C16 Al2Cu (1 0 1) surface, 7.6-Å-thick slab by PBEsol (remark: doubtful: it includes the strain energy of another functional's geometry) => surface energy γ 1.47 J/m2
GaAlNP (11-20) surface in P3m1, no. 156, 6.9-Å-thick slab by SevenNet-l3i5 (machine-learned potential) => surface energy γ 0.27 J/m2
WMo in Cmmm, (010) surface, 4.5 Å film by PBE => surface energy γ 2.92 J/m2
ScGaAlN3 (11-20) surface in P3m1, no. 156, 4.8-Å-thick slab by PBEsol => surface energy γ 1.79 J/m2